{"compound": "gaseous Al(SiMe3)Cl⁻", "system": "singlet, anion of: chloro(trimethylsilyl)aluminium", "method": "ωB97X-D3(BJ)", "zero-point energy [eV]": 3.046}
{"compound": "gaseous GeOCl2⁻", "system": "doublet, anion of: dichlorooxogermanium", "method": "ωB97X-D3(BJ)", "zero-point energy [eV]": 0.125}
{"compound": "gaseous Mo(iPrCp)2H⁻", "system": "singlet, anion of: hydridobis(isopropylcyclopentadienyl)molybdenum", "method": "ωB97X-D3(BJ)", "zero-point energy [eV]": 9.377}
{"compound": "gaseous Zr(SH)3", "system": "name: tris(sulfanyl)zirconium", "method": "ωB97X-D3(BJ)", "zero-point energy [eV]": 0.694, "lowest harmonic wavenumber [cm-1]": 53, "highest harmonic wavenumber [cm-1]": 2719}
{"compound": "gaseous HfF2(NH3)⁻", "system": "doublet, in loosely held pieces, anion of: amminedifluorohafnium", "method": "ωB97X-D3(BJ)", "zero-point energy [eV]": 1.052, "highest harmonic wavenumber [cm-1]": 3602}
{"compound": "gaseous GaHCl2", "system": "name: dichlorohydridogallium", "method": "ωB97X-D3(BJ)", "zero-point energy [eV]": 0.260}
{"compound": "gaseous SiH2(tBu)⁺", "system": "singlet, cation of: (tert-butyl)dihydridosilicon", "method": "ωB97X-D3(BJ)", "zero-point energy [eV]": 3.763}
{"compound": "gaseous Te(OH)", "system": "name: hydroxotellurium", "method": "ωB97X-D3(BJ)", "zero-point energy [eV]": 0.343}
{"compound": "gaseous AlMe(OMe)⁺", "system": "singlet, cation of: methoxo(methyl)aluminium", "method": "ωB97X-D3(BJ)", "zero-point energy [eV]": 2.148}
{"compound": "gaseous InMe2(NHtBu)⁺", "system": "doublet, cation of: (tert-butylamido)dimethylindium", "method": "ωB97X-D3(BJ)", "zero-point energy [eV]": 5.690}
{"compound": "gaseous tfac⁻", "system": "singlet, anion of: the neutral radical of the trifluoroacetylacetonato ligand", "method": "ωB97X-D3(BJ)", "zero-point energy [eV]": 2.381}
{"compound": "gaseous LuS⁻", "system": "singlet, anion of: lutetium monosulfide", "method": "ωB97X-D3(BJ)", "zero-point energy [eV]": 0.027, "harmonic wavenumber [cm-1]": 434}
{"compound": "gaseous ScHCl2⁺", "system": "doublet, rearranged, cation of: dichlorohydridoscandium", "method": "ωB97X-D3(BJ)", "zero-point energy [eV]": 0.268}
{"compound": "gaseous ZnH(NMe2)⁻", "system": "doublet, anion of: (dimethylamido)hydridozinc", "method": "ωB97X-D3(BJ)", "remark": "the ion is at best metastable", "zero-point energy [eV]": 2.309}
{"compound": "gaseous IF6", "system": "name: iodine hexafluoride", "method": "ωB97X-D3(BJ)", "zero-point energy [eV]": 0.323, "lowest harmonic wavenumber [cm-1]": 118, "highest harmonic wavenumber [cm-1]": 652}
{"compound": "gaseous MoClBr4⁺", "system": "singlet, cation of: tetrabromochloromolybdenum", "method": "ωB97X-D3(BJ)", "remark": "a ground state's spin is unsure", "zero-point energy [eV]": 0.150, "lowest harmonic wavenumber [cm-1]": 15, "highest harmonic wavenumber [cm-1]": 434}